DFT results

formula & space group & case & method & result \\
\hline
Sn$_2$SiGe$_3$ & P3m1, No. 156 & +2% biaxial strain in the (0001) plane & DFT (PBEsol) & DOS near E$_F$ (about ±0.2 eV) 0.064 states/eV per atom; total energy per atom referenced to zero strain 8.005 meV per atom; ⟨σ$_∥$⟩ (tension positive) 2.481 GPa \\
L11 NiCu & - & - & DFT (PBE) & DOS near E$_F$ (about ±0.2 eV) 0.861 states/eV per atom; mean magnitude of the group velocity on the Fermi surface 3.477 10⁵ m/s \\
ordered Hf$_{0.5}$Zr$_{0.25}$Ti$_{0.25}$Si & Pm, No. 6 & - & DFT (r2SCAN) & DOS near E$_F$ (about ±0.2 eV) 0.234 states/eV per atom \\
ZrSi$_2$ (zirconium disilicide) & I4/mmm, No. 139 & - & r2SCAN+rVV10 & DOS near E$_F$ (about ±0.2 eV) 0.710 states/eV per atom; mean magnitude of the group velocity on the Fermi surface 5.151 10⁵ m/s \\